Q: What does PBEsol give for randomly placed Co vacancies in CoSi2 (cobalt disilicide) (Fm-3m, no. 225) (2.9 per 100 lattice sites, or 9% of the Co sites)?
A: The typical Co–Co NN distance is 3.69 Å, the typical nearest-neighbor distance from Co to Si is 2.27 Å and the typical Si–Si NN distance is 2.61 Å.

Task: estimate the PBEsol result for randomly placed Si atoms on Co sites in CoSi (cobalt monosilicide) (P2_13, no. 198) (6.2 per 100 lattice sites, or 12% of the Co sites) (remark: not fully relaxed).
Answer: typical Co–Co NN distance 2.67 Å, typical nearest-neighbor distance from Co to Si 2.28 Å and typical Si–Si NN distance 2.53 Å